aqueous [In(CH3S)(H2O)5]²⁺, distorted octahedral, singlet, ligand bound by 1 thiol S; ligand, in any protonation state: methanethiolate by ωB97M-V/SMD//B3LYP-D4 with no outer waters -> Wiberg bond order from In to the ligand's thiol S 0.89, lowest Wiberg bond order from In to water 0.27, highest Wiberg bond order from In to water 0.28